initially bare Rh(111), after adsorbing 4.0 S per nm², 0.75 nm² cell / r2SCAN+rVV10 (remark: r2SCAN+rVV10's magnetism here may be an artefact) / back-bond scission count per cell: 0
initially bare Nb(110), after adsorbing 4.3 F per nm², 0.92 nm² cell / r2SCAN+rVV10 / back-bond scission count per cell: 0
Ge(111) with a full top-site H termination (one H per top Ge atom) after adsorbing 0.8 HCl per nm², 1.25 nm² surface cell / r2SCAN+rVV10 (remark: a rebuilt layer, which a real surface needn't reach) / back-bond scission count per cell: 1
(001) surface of anatase TiO₂, initially bare, after O→S exchange of 5.5 per square nanometre, 1.28 nm² surface cell / r2SCAN+rVV10 (remark: the starting surface has a lower form) / back-bond scission count per cell: 0
GaN(0001) (0.75 ML NH₂ and 0.25 ML NH₃ filling the Ga top sites) + 1.0 HF adsorbed per nm², 1.05 nm² surface cell / r2SCAN+rVV10 (remark: the polar slab has an unscreened field) / back-bond scission count per cell: 0
α-quartz SiO2(10-10) with 7.6 vicinal silanols per nm², after adsorbing 0.8 HCl per nm², 1.31 nm² cell / r2SCAN+rVV10 / back-bond scission count per cell: 0
reconstructed hydroxylated tetragonal SrTiO₃(001), SrO-terminated, with OH bridging two Sr and lattice OH, after replacing 3.3 OH per nm² by Br, 1.21 nm² surface cell / r2SCAN+rVV10 / back-bond scission count per cell: 0